DFT results

formula; theory; remark; result
ScGe2(010) [Cmcm] on top of Ag(100) [Fm-3m], fit 2; r2SCAN+rVV10; -; "work of interfacial separation 2.22 J/m2; shortest interatomic distance across the interface 2.58 Å; contact potential difference 0.749 eV"
CaGa4O7(20-1) [C2/c] on top of MoSe2(0001) [P63/mmc]; r2SCAN+rVV10; -; "work of interfacial separation 0.389 J/m2; shortest interatomic distance across the interface 2.93 Å; dipole potential step across the interface 0.373 eV"
ZrS2(0001) [P-3m1] on top of BiVO4(110) [C2/c]; r2SCAN+rVV10; -; "work of interfacial separation 0.264 J/m2; shortest interatomic distance across the interface 2.99 Å; dipole potential step across the interface 0.0392 eV"
Pm-3m TbHg(111) on P4/nmm NaMgAs(001); r2SCAN+rVV10; this method failed a lab check: work of separation; work of interfacial separation 0.966 J/m2